Q: What does PBEsol (partly with r²SCAN force constants) + T-matrix and Boltzmann transport give for tin on the silicon site in 3C-SiC [F-43m, #216] (neutral, 1e20 defects/cm³) (remark: the same calculation in r2SCAN missed its lab check; from a small supercell, whose images affect the defect strongly)?
A: The mean inverse phonon lifetime at 2 THz from defect-induced force-constant changes alone is 0.015 ns⁻¹, the mean inverse phonon lifetime at 3 THz from defect-induced force-constant changes alone is 0.11 ns⁻¹, the mean inverse phonon lifetime at 4 THz from defect-induced force-constant changes alone is 0.54 ns⁻¹, the mean inverse phonon lifetime at 6 THz from defect-induced force-constant changes alone is 7.9 ns⁻¹, the mean inverse phonon lifetime at 8 THz from defect-induced force-constant changes alone is 50 ns⁻¹ and the mean inverse phonon lifetime at 12 THz from defect-induced force-constant changes alone is 14 ns⁻¹.